DFT results

At the r2SCAN+U level, Cr3Si2O7 in P-3m1 shows a largest site-resolved magnetic moment of 2.80 μ_B, a μ_0M_s of 0.00 T and an energy by which FM order is favored over the best competing order of -270 meV per magnetic atom.